First-principles data

DFT-PBEsol predicts that Ca$_{Ti}$ in ramsdellite titanium dioxide (doped with 25% calcium) has an avg. dopant–NN distance (6 neighbors) of 2.297 Å and a relative change in volume per atom of 16.73 %.
DFT (LDA) gives Bi$_{Sn}$ (next to 3 S and 3 Se) in ZrSn$_2$S$_2$Se$_4$ in P3m1 (1 of 8 replaced) (remark: doubtful) a cell spin magnetic moment of 0.322 μB and a highest spin moment of any atom of 0.031 μB.
DFT-HSE06 predicts that the (100) surface of Y4InSe3 in I4/mmm (14.5 Å film) has a work function φ of 3.20 eV.
DFT-PBEsol gives a (100) film of Y2Ni2Sn (about 7 Å thick (on the ordered crystal's own axes), with Cu for the outermost Ni) a work function φ of 3.17 eV.
DFT-PBEsol predicts that half-Heusler TiNiGe in F-43m has an effective mass of electrons of 0.90 m0.
DFT-r2SCAN predicts that ScZr$_2$InN (scandium zirconium indium nitride) in P4/mmm has an average DOS within approximately ±0.4 eV of the Fermi level of 0.635 states/eV per atom.
r2SCAN+SOC gives the (010) surface of IrTe$_5$ (iridium telluride) in C2/m (4.1 Å slab) (remark: doubtful: it includes the strain energy of another functional's geometry) a surface energy per unit area of 0.33 J/m^2.
DFT-PBEsol gives neutral V$_{Ag}$ (site 1 of 2) in FeAg$_2$ZnO$_4$ (iron silver zinc oxide) in P2/m (32-atom supercell, elemental reference states) (remark: doubtful) a defect formation enthalpy ΔH$_f$ of 0.92 eV.